First-principles data

Formula  System  Method  Remark  Result
t-ZrO₂ (110) slab in vacuum (P42/nmc, 2 cation layers)  Miller indices referred to a 3.6 × 3.6 × 5.2 Å cell, 2 H₂O adsorbed per 26 Å² surface cell on each side  r²SCAN+rVV10  this method missed its lab check; the bare film was held to its symmetry  E_ads per H₂O on the clean slab (negative if exothermic) -2.597 eV
unsupported (111) nanosheet of 5 cation layers taken from the cubic P4̄3m polymorph of HfO₂  NH groups replacing surface oxygen one for one, 2 per 44 Å² on each face  PBEsol on r²SCAN+rVV10 geometries  not checked against measurements; the film left that phase as it relaxed, and what it became depends on the search; the bare film was held to its symmetry  ΔE per O → NH substitution vs. the bare slab (NH₃ in, H₂O out, negative if favorable) 0.810 eV
a free-standing (001) film of 8 cation layers cut from polar orthorhombic (Pca21) Hf0.5Zr0.5O2  polar axis c, Hf and Zr in alternate planes, with 2 H2O taken up on each face and 1 × (H⁺ taken off on the positive face and H⁺ added on the negative face) per 26 Å² cell  LDA on r²SCAN+rVV10 geometries  not checked against measurements; rough, as the bare film leaves this phase  total adsorption energy E_ads of H₂O per cell, referenced to the clean film (negative = exothermic) -8.671 eV